Computed values

Formula  Space group  Theory  Calculated band-gap energy [eV]
triclinic BaSr2Ge3S9  P-1  HSE06  3.39
La2MgZn4Si3  P-4m2  r2SCAN  0.00
tetragonal CsLi2BaBr5  P4/mmm  HSE06  5.43
cubic GaHf4S8  F-43m  r2SCAN  0.00
C10H10N4OS  P-1  HSE06  3.11
orthorhombic LaMnGaO5  Pbam  HSE06  3.30
monoclinic Tl2ZrS3  P21/m  GW (G0W0@r2SCAN)  1.70
cubic TaCr4Al  F-43m  HSE06  0.00
RbNaTl2Br8  I-4  HSE06  2.57
monoclinic bis(methylammonium) hexafluorosilicate  C2/c  HSE06  9.14
orthorhombic Co3OF5  Pmn21  HSE06  2.67
orthorhombic Sr2ScGaO5  Cmc21  HSE06  4.93